{"formula": "CH₃CCHCC* dissociation into CH₃CCH* and C2* on Mo(321)", "xc": "r²SCAN+rVV10//rev-vdW-DF2", "remark": "not checked against measurements", "reaction energy (each species adsorbed separately) [eV]": -0.77}
{"formula": "the reaction Ru(acac)3* + H* → Ru(acac)2* + Hacac* on Ru(10-11)", "case": "Hacac: acetylacetone (enol), acac: acetylacetonate", "xc": "harmonic transition-state theory on RPBE//rev-vdW-DF2", "remark": "close to its periodic image, so may depend on the cell's size; the saddle is only one stage's, and another may be higher; the barrier may be far too high, as the path may not begin at the reactant's lowest pose; DFT didn't follow the whole path", "log10 of the forward rate constant in s⁻¹ (200 °C, per site at unit coverages)": -2.3, "log10 of the forward rate constant in s⁻¹ (300 °C, per site at unit coverages)": 0.5, "log10 of the forward rate constant in s⁻¹ (400 °C, per site at unit coverages)": 2.5, "log10 of the backward rate constant in s⁻¹ (300 °C, per site at unit coverages)": 3.9}
{"formula": "Hg2Cd", "sg": "I4/mmm", "case": "r2SCAN structure", "xc": "r²SCAN + SOC", "remark": "the lattice has imaginary phonons at 295 K in one or more functionals", "ballistic conductance per area (across the (001) plane) [×10¹⁵ S/m²]": 0.662, "ballistic conductance per area (across the (100) plane) [×10¹⁵ S/m²]": 0.566, "ballistic conductance per area (across the (110) plane) [×10¹⁵ S/m²]": 0.570, "ballistic conductance per area (across the (101) plane) [×10¹⁵ S/m²]": 0.612, "ballistic conductance per area (across the (111) plane) [×10¹⁵ S/m²]": 0.596}
{"formula": "perovskite cell of 8 SrHfO₃ units with co-substitution of 1 Hf by Mg and 2 Sr by La", "case": "stress-free P1 cell, most stable ordering found, pseudocubic frame with a ≤ b ≤ c, single-domain state at 0 K, strain held fixed", "xc": "r²SCAN+rVV10 with PBEsol's Born charges and ε∞", "remark": "this method missed its lab check", "mean static permittivity": 26.7, "static permittivity along a": 26.7, "static permittivity along b": 26.6, "static permittivity along c": 26.7}
{"formula": "vacuum-separated ZrO₂ (1̄11) slab containing 5 cation layers and constructed from the monoclinic structure (space group P21/c)", "case": "H₂O coverage of 1 per 44 Å² on each side", "xc": "PBEsol on r²SCAN+rVV10 geometries", "remark": "the same calculation in r2SCAN+rVV10 missed its lab check", "surface energy (mean of both faces, relative to the crystal and free H2O at 0 K) [J/m2]": 0.61, "energy change from the bare film (per H2O taken up, negative if favorable) [eV]": -1.312}
{"formula": "amorphous InGaZnO4 of low density (4.75 g/cm³)", "case": "O atom (of a hydroxyl; neighbours Zn at 2.11 Å (which has 4 O), In at 2.24 Å (5 O), Zn at 2.25 Å (4 O); H at 0.975 Å; 0.98 Å from the defect) at interstitial H (charge +1; as a hydroxyl; nearest metals Zn at 2.4 Å, Zn at 2.4 Å, Ga at 2.7 Å, In at 2.9 Å and Zn at 3.4 Å), 1 eV broadening, energy scale calibrated to ZnO's measured peak", "xc": "r²SCAN with half a core hole", "remark": "not checked against measurements; a learned potential made the glass", "peak cross-section of the O K-edge absorption (1st of 3 peaks) [Mb]": 1.16, "peak cross-section of the O K-edge absorption (2nd of 3 peaks) [Mb]": 1.02, "peak cross-section of the O K-edge absorption (3rd of 3 peaks) [Mb]": 1.09}
{"formula": "one Cs atom on free-standing pristine monolayer GaS", "case": "at the transition state for passing through", "xc": "r²SCAN+rVV10", "distance from the sheet's mid-plane [Å]": 0.35, "Bader charge of Cs [e]": 0.69, "Hirshfeld moment of Cs [μB]": 0.01, "net spin moment [μB]": 1, "shortest Cs-Ga distance [Å]": 2.83, "shortest Cs-S distance [Å]": 3.02}
{"formula": "the gas-phase dissociative ionization e⁻ + AlMe2(NEt2) → AlMe2 + NEt2⁺ (rearranged) + 2 e⁻", "xc": "PBE0-D3(BJ)//ωB97X-D3(BJ)", "remark": "not checked against measurements", "thermochemical threshold energy at 0 K [eV]": 8.97}